orthorhombic Y6Rh5Zn (Immm) by r2SCAN → free-carrier plasma frequency 4.33 eV, Fermi-surface rms average of vF 5.39 ×10⁵ m/s, ρ0λ product 14.8 ×10⁻¹⁶ Ω m², smallest principal plasma frequency 4.17 eV, maximum Drude plasma frequency 4.45 eV, resistivity × MFP along the best axis 14.4 ×10⁻¹⁶ Ω m²
La3Pd3Au (C2/m) by r2SCAN → free-carrier plasma frequency 3.24 eV, Fermi-surface rms average of vF 3.73 ×10⁵ m/s, ρ0λ product 18.6 ×10⁻¹⁶ Ω m², smallest principal plasma frequency 3.08 eV, maximum Drude plasma frequency 3.45 eV, resistivity × MFP along the best axis 17.8 ×10⁻¹⁶ Ω m²
monoclinic Y2Ru2Si (C2/c) by r2SCAN → free-carrier plasma frequency 2.13 eV, Fermi-surface rms average of vF 2.81 ×10⁵ m/s, ρ0λ product 33.0 ×10⁻¹⁶ Ω m², smallest principal plasma frequency 1.63 eV, maximum Drude plasma frequency 2.75 eV, resistivity × MFP along the best axis 21.5 ×10⁻¹⁶ Ω m²
cubic RhIrCuSn (F-43m) by r2SCAN → free-carrier plasma frequency 5.43 eV, Fermi-surface rms average of vF 6.92 ×10⁵ m/s, ρ0λ product 12.6 ×10⁻¹⁶ Ω m²
hexagonal HfZr6Ti2 (P6/mmm) by r2SCAN → free-carrier plasma frequency 3.67 eV, Fermi-surface rms average of vF 3.52 ×10⁵ m/s, ρ0λ product 14.0 ×10⁻¹⁶ Ω m², smallest principal plasma frequency 3.47 eV, maximum Drude plasma frequency 4.04 eV, resistivity × MFP along the best axis 12.9 ×10⁻¹⁶ Ω m²
tetragonal Y5Au4Zn (P4/mmm) by r2SCAN → free-carrier plasma frequency 4.52 eV, Fermi-surface rms average of vF 5.75 ×10⁵ m/s, ρ0λ product 14.5 ×10⁻¹⁶ Ω m², smallest principal plasma frequency 3.84 eV, maximum Drude plasma frequency 4.83 eV, resistivity × MFP along the best axis 12.5 ×10⁻¹⁶ Ω m²
orthorhombic Au4Sb (Imma) by r2SCAN → free-carrier plasma frequency 5.31 eV, Fermi-surface rms average of vF 8.38 ×10⁵ m/s, ρ0λ product 15.6 ×10⁻¹⁶ Ω m², smallest principal plasma frequency 4.19 eV, maximum Drude plasma frequency 5.90 eV, resistivity × MFP along the best axis 12.8 ×10⁻¹⁶ Ω m²
orthorhombic CaIn2Ga4 (Cmcm) by r2SCAN → free-carrier plasma frequency 4.70 eV, Fermi-surface rms average of vF 8.11 ×10⁵ m/s, ρ0λ product 19.6 ×10⁻¹⁶ Ω m², smallest principal plasma frequency 2.42 eV, maximum Drude plasma frequency 5.52 eV, resistivity × MFP along the best axis 14.5 ×10⁻¹⁶ Ω m²
PdPtSe2 (P-4m2) by r2SCAN → free-carrier plasma frequency 0.90 eV, Fermi-surface rms average of vF 2.36 ×10⁵ m/s, ρ0λ product 155 ×10⁻¹⁶ Ω m², smallest principal plasma frequency 0.83 eV, maximum Drude plasma frequency 1.01 eV, resistivity × MFP along the best axis 118 ×10⁻¹⁶ Ω m²
orthorhombic Y2CoP (Amm2) by r2SCAN → free-carrier plasma frequency 2.61 eV, Fermi-surface rms average of vF 3.29 ×10⁵ m/s, ρ0λ product 24.4 ×10⁻¹⁶ Ω m², smallest principal plasma frequency 2.16 eV, maximum Drude plasma frequency 3.09 eV, resistivity × MFP along the best axis 17.9 ×10⁻¹⁶ Ω m²
tetragonal Ti5NbFe4 (P4/mmm) by r2SCAN → free-carrier plasma frequency 3.12 eV, Fermi-surface rms average of vF 3.70 ×10⁵ m/s, ρ0λ product 20.5 ×10⁻¹⁶ Ω m², smallest principal plasma frequency 2.22 eV, maximum Drude plasma frequency 3.48 eV, resistivity × MFP along the best axis 16.5 ×10⁻¹⁶ Ω m²
AgTeSe3 (C2/m) by r²SCAN+rVV10 → free-carrier plasma frequency 0.74 eV, Fermi-surface rms average of vF 2.87 ×10⁵ m/s, ρ0λ product 298 ×10⁻¹⁶ Ω m², smallest principal plasma frequency 0.45 eV, maximum Drude plasma frequency 1.00 eV, resistivity × MFP along the best axis 158 ×10⁻¹⁶ Ω m²
tetragonal Ca2YAu2 (P4/mbm) by r2SCAN → free-carrier plasma frequency 2.59 eV, Fermi-surface rms average of vF 3.35 ×10⁵ m/s, ρ0λ product 27.0 ×10⁻¹⁶ Ω m², smallest principal plasma frequency 2.24 eV, maximum Drude plasma frequency 3.18 eV, resistivity × MFP along the best axis 18.9 ×10⁻¹⁶ Ω m²
monoclinic Ta6O (C2/m) by r2SCAN → free-carrier plasma frequency 4.14 eV, Fermi-surface rms average of vF 4.53 ×10⁵ m/s, ρ0λ product 14.1 ×10⁻¹⁶ Ω m², smallest principal plasma frequency 3.10 eV, maximum Drude plasma frequency 4.91 eV, resistivity × MFP along the best axis 10.1 ×10⁻¹⁶ Ω m²
hexagonal Sc3IrGa3Sn2 (P-62m) by r2SCAN → free-carrier plasma frequency 2.93 eV, Fermi-surface rms average of vF 4.92 ×10⁵ m/s, ρ0λ product 29.0 ×10⁻¹⁶ Ω m², smallest principal plasma frequency 2.86 eV, maximum Drude plasma frequency 3.07 eV, resistivity × MFP along the best axis 23.0 ×10⁻¹⁶ Ω m²
tetragonal PdCu6Au (P4/mmm) by r2SCAN → free-carrier plasma frequency 6.49 eV, Fermi-surface rms average of vF 9.25 ×10⁵ m/s, ρ0λ product 11.4 ×10⁻¹⁶ Ω m², smallest principal plasma frequency 6.36 eV, maximum Drude plasma frequency 6.55 eV, resistivity × MFP along the best axis 11.2 ×10⁻¹⁶ Ω m²
Sr3AuZn (Pmmn) by r2SCAN → free-carrier plasma frequency 3.00 eV, Fermi-surface rms average of vF 4.09 ×10⁵ m/s, ρ0λ product 24.5 ×10⁻¹⁶ Ω m², smallest principal plasma frequency 2.72 eV, maximum Drude plasma frequency 3.23 eV, resistivity × MFP along the best axis 22.4 ×10⁻¹⁶ Ω m²
Zr2Pd (I4/mcm) by r2SCAN → free-carrier plasma frequency 2.71 eV, Fermi-surface rms average of vF 2.31 ×10⁵ m/s, ρ0λ product 17.0 ×10⁻¹⁶ Ω m², smallest principal plasma frequency 2.60 eV, maximum Drude plasma frequency 2.91 eV, resistivity × MFP along the best axis 14.8 ×10⁻¹⁶ Ω m²
monoclinic NiAu3Sn6 (P21/c) by r2SCAN → free-carrier plasma frequency 4.06 eV, Fermi-surface rms average of vF 5.98 ×10⁵ m/s, ρ0λ product 19.1 ×10⁻¹⁶ Ω m², smallest principal plasma frequency 3.84 eV, maximum Drude plasma frequency 4.37 eV, resistivity × MFP along the best axis 16.9 ×10⁻¹⁶ Ω m²
monoclinic Mg16Al12Ge (Cm) by r2SCAN → free-carrier plasma frequency 3.67 eV, Fermi-surface rms average of vF 5.43 ×10⁵ m/s, ρ0λ product 22.2 ×10⁻¹⁶ Ω m², smallest principal plasma frequency 3.59 eV, maximum Drude plasma frequency 3.81 eV, resistivity × MFP along the best axis 21.3 ×10⁻¹⁶ Ω m²
RhPtSn (P63/mmc) by r2SCAN → free-carrier plasma frequency 4.51 eV, Fermi-surface rms average of vF 6.24 ×10⁵ m/s, ρ0λ product 15.4 ×10⁻¹⁶ Ω m², smallest principal plasma frequency 3.08 eV, maximum Drude plasma frequency 5.08 eV, resistivity × MFP along the best axis 12.3 ×10⁻¹⁶ Ω m²
tetragonal Pd14InTe (P4/mmm) by r2SCAN → free-carrier plasma frequency 3.32 eV, Fermi-surface rms average of vF 2.82 ×10⁵ m/s, ρ0λ product 14.4 ×10⁻¹⁶ Ω m², smallest principal plasma frequency 3.18 eV, maximum Drude plasma frequency 3.57 eV, resistivity × MFP along the best axis 12.5 ×10⁻¹⁶ Ω m²
tetragonal Rh2CrSi (I4/mmm) by r2SCAN → free-carrier plasma frequency 2.64 eV, Fermi-surface rms average of vF 3.00 ×10⁵ m/s, ρ0λ product 23.9 ×10⁻¹⁶ Ω m², smallest principal plasma frequency 2.15 eV, maximum Drude plasma frequency 3.41 eV, resistivity × MFP along the best axis 17.0 ×10⁻¹⁶ Ω m²
monoclinic Zr8Sn2Sb (C2/m) by r2SCAN → free-carrier plasma frequency 2.51 eV, Fermi-surface rms average of vF 2.42 ×10⁵ m/s, ρ0λ product 21.2 ×10⁻¹⁶ Ω m², smallest principal plasma frequency 2.08 eV, maximum Drude plasma frequency 2.72 eV, resistivity × MFP along the best axis 17.7 ×10⁻¹⁶ Ω m²